Simulation summary

rhombohedral Mg$_3$Si$_9$B$_{36}$C [R3m] was studied in r²SCAN (remark: without LO-TO splitting), where its top zone-centre optical mode equals 1092 cm^-1.
orthorhombic BaAlSi$_4$O$_3$N$_5$ [Cmc2$_1$] was studied in r²SCAN (remark: without LO-TO splitting), where its top zone-centre optical mode equals 1168 cm^-1.
Within r²SCAN, monoclinic CuSnO(AsO$_4$) [C2/c] (remark: has imaginary modes; without LO-TO splitting) is found to have a top zone-centre optical mode of 855 cm^-1.
trigonal barium silver copper fluoride (BaAgCuF$_6$) [P312] was studied in r²SCAN (remark: has imaginary modes; without LO-TO splitting), where its top zone-centre optical mode equals 454 cm^-1.